monoclinic Ge3Si8C (Cm), neutral Ge-site vacancy (next to 1 C), 36 atoms per supercell by LDA → density of electronic states g(E) within roughly 0.4 eV on either side of the Fermi level 0.172 states/eV per atom
monoclinic AsSeCl (C2/m), 2D sheet, 2-layer by PBEsol+D3 → conduction band minimum below the vacuum level 4.58 eV